Computed values

RPBE//rev-vdW-DF2 predicts that CH<sub>3</sub>F* → CH<sub>3</sub>* + F* on Mo(111) (remark: not checked against measurements) has a surface reaction energy ΔE, each adsorbate in its own cell of -2.03 eV.

HSE06-D3(BJ)//r2SCAN+rVV10 predicts that the reaction C2H5* → H* + C2H4(g) (β-hydride elimination; the group's β H atom goes to a surface Si atom that is two bonds from its site) at the two atoms of one dimer (Si-C2H5 and Si-H) on Si(001)-(2×1), bare except at the reaction site (lateral cell area of 2.36 nm²) (remark: not checked against measurements; a state with two lone dangling bonds may have a lower, spin-polarized form) has a reaction energy including product desorption of 2.05 eV, a ΔE<sub>rxn</sub> (adsorbed products, before desorption) of 1.47 eV and an energy required to desorb the gaseous product of 0.58 eV.

RPBE//rev-vdW-DF2 predicts that the elementary step AlH<sub>3</sub>F* → AlH<sub>2</sub>F* + H* on the Al-terminated (110) surface of γ-TiAl (remark: this method puts whole depositions too far uphill; a bond is so stretched that an adsorbate may be little more than its pieces) has a surface reaction energy ΔE, each adsorbate in its own cell of -0.17 eV.

r2SCAN+rVV10//rev-vdW-DF2 predicts that CH<sub>3</sub>F* → CH<sub>3</sub>* + F* on W(110) (remark: not checked against measurements) has a surface reaction energy ΔE, each adsorbate in its own cell of -2.48 eV.

rev-vdW-DF2 predicts that transfer of the cyclo-C(CH<sub>2</sub>)CHCHCHCH ligand from the Ru adatom of Ru(cyclo-C(CH<sub>2</sub>)CHCHCHCH)* to the Ru(0001) surface (remark: this method puts whole depositions too far uphill) has a surface reaction energy ΔE, each adsorbate in its own cell of -0.51 eV.

r2SCAN+rVV10 gives the reaction BCl3 → BCl2* + Cl* on clean germanium (100) surface with p(2×2) ordering of buckled dimers (slab cell with a surface area of 1.28 nm²) (remark: not checked against measurements) a ΔE<sub>rxn</sub> (separated reactants → adsorbed products) of -1.31 eV.

optB88-vdW//rev-vdW-DF2 gives the surface reaction HCOOH_ads → COOH_ads + H_ads on Rh(111) with 6.0 × 10¹⁴ cm⁻² of preadsorbed Cl (lateral cell area: 1.01 nm²) (remark: not checked against measurements) a surface reaction energy ΔE, each adsorbate in its own cell of -0.20 eV.

rev-vdW-DF2//r2SCAN+rVV10 gives the reaction AlMe3 → AlMe2* + Me* (AlMe3 = trimethylaluminium) on model native oxide of Cu: Cu<sub>2</sub>O(100), bridging OH coverage 5.6 per nm² (slab cell with a surface area of 1.43 nm²) (remark: not checked against measurements) an E(adsorbed products) − E(separated reactants), with the surface annealed of -0.64 eV.